DFT results

CH3C(O)CHC(CH2)O on Ru(10-11); rev-vdW-DF2; shortest C-Ru distance (adsorbate C, surface Ru): 2.14 angstrom; shortest O-Ru distance (adsorbate O, surface Ru): 2.10 angstrom; max. C-C bond length (adsorbate): 1.51 angstrom; longest carbon-oxygen bond length in the adsorbate: 1.37 angstrom